Computed values

We ran r2SCAN on the (010) face of AlTi2HfN (#63) (remark: on (010), O next to Hf and Ti, H to Hf) and found that its H2O dissociation barrier relative to the adsorbed molecule at the r2SCAN level is 0.00 eV and its r2SCAN TS energy for H2O dissociation relative to the gas-phase molecule and clean surface is -0.971 eV. When Eu4As2O (#139) is calculated with r2SCAN, the bulk modulus B is 56 GPa. We ran r2SCAN+rVV10 on Pd4La3 (#148) and found that its G-modulus is 17 GPa and its Young modulus is 48 GPa. When AgZnGaTe3 (Cm) is calculated with HSE06, the computed electronic band gap is 0.93 eV. We ran r2SCAN+rVV10 on Sn3Ni (#176) and found that its G-modulus is 37 GPa and its Young modulus is 95 GPa. When AuZr5Sb3 (#193) is calculated with r2SCAN, the G-modulus is 68 GPa and the Young modulus is 172 GPa. We ran r2SCAN on Bi4SeS5 (#12) and found that its r2SCAN high-frequency relative permittivity is 15.19. When In32TcAs7P24 (#1) is calculated with r2SCAN+rVV10, the V/N is 25.9 Å³/atom. We ran r2SCAN+rVV10 on the (211) face of HgCuTe2 (#122) and found that its surface energy per unit area is 0.42 J m-2. When MoBrCl3 (#2) is calculated with r2SCAN+U+rVV10, the computed smallest valence-to-conduction band separation at the same k-point is 0.81 eV and the computed electronic band gap E_g with SOC included is 0.76 eV. We ran r2SCAN on the (101) face of Al6MoHf (#123) and found that its workfunction is 4.25 eV. When the (111) face of Cu3Au-type Ir3Hf is calculated with the study of adsorption in the RPA (on RPBE's orbitals and structures), the RPA energy of CO bound to a single surface atom minus that at its lowest-energy other site is -0.03 eV. We ran r2SCAN+rVV10 on In31NiTe16S32 (#8) and found that its E_form is -0.59 eV atom⁻¹. When TiHf3Sr4O12 (#2) is calculated with HSE06, the computed electronic band gap E_g with SOC included is 4.33 eV. We ran r2SCAN on AlPd6Nb (#123) and found that its bulk modulus B is 194 GPa. We ran harmonic phonons (r2SCAN, with PBEsol+U's Born charges) on VHfF6 (#225) and found that its lowest Γ-point optical phonon frequency (r2SCAN, negative if imaginary) is -11 cm⁻¹, its max. phonon frequency at q = 0 (r2SCAN, without NAC) is 651 cm⁻¹, its ω_min at cell-doubling q-points (r2SCAN, negative if imaginary) is -9 cm⁻¹ and its phonon cutoff frequency from r2SCAN is 654 cm⁻¹. When Cd2HgTe3 (#9) is calculated with the study of doping limits (r2SCAN+rVV10, against HSE06's band edges), the n-type Fermi-level pinning position below the conduction band edge is -0.157 eV and the Fermi-level limit for hole doping, measured upward from the top of the valence band is -0.24 eV. When the (20-1) surface of Ba16Sn7GeO32 (C2/m) is calculated with r2SCAN, the surface energy per unit area is 0.52 J m-2. We ran r2SCAN on the (100) surface of ZrNi2Rh (P4/mmm) and found that its surface energy per unit area is 2.45 J m-2. We ran r2SCAN+rVV10 on GaCuSiSe4 (#82) and found that its net magnetic moment μ is 0.00 Bohr magnetons per atom. We ran r2SCAN on Be2Zr2Mg (#127) and found that its E_form is -0.07 eV atom⁻¹. We ran r2SCAN on Ga3ZrY (#63) and found that its net magnetic moment μ is 0.00 Bohr magnetons per atom. We ran HSEsol on CdMgBr4 (#166) and found that its E_form is -1.34 eV atom⁻¹. When Cu2MgSnTe4 (I-42m) is calculated with r2SCAN, the bulk modulus B is 47 GPa.